The (11-20) surface of Hg3S2Te (space group P3m1) (6.6 Å film) was studied in r2SCAN meta-GGA, where its specific surface energy equals 0.18 J/m². Within r2SCAN+rVV10, a sheet of Sb2SeTe2 (space group Cm) (2 layers) (remark: doubtful) is found to have an E_vac − E_VBM of 5.19 eV.